First-principles data

We ran r2SCAN on tetragonal Pd4RhSc5 in P4/mmm, No. 123 (ε_biax = +1% in the (100) plane) and found that its density of states within about 0.2 eV of the Fermi level is 0.571 states/eV per atom and its mean in-plane stress, positive in tension is 1.927 GPa.